Computed values

W2O11P2 (Pnma, no. 62) | DFT-r2SCAN | linear pressure coefficient of Eg -1.9 meV/GPa | calculated dE_g/d ln V 0.07 eV | calculated aV (lowest direct gap) -0.38 eV | bulk modulus (K) 38.4 GPa